Calculated properties

Compound	Space group	Case	Theory	Workfunction [eV]
Rh2ZnB	Cmcm	(110) surface, 13.9 Å film	HSE06	4.08
Ti2TaMo3	P4mm	(110) surface, 8.9 Å film	PBEsol	4.62
hexagonal Al6Cu3Sr2 (10-10)	#189	13.4 Å film	r2SCAN	2.96
Cs3K2AuAs2	-	(11-20) film, about 9 Å thick (on the ordered crystal's own axes), with In for the outermost Au	rev-vdW-DF2	2.69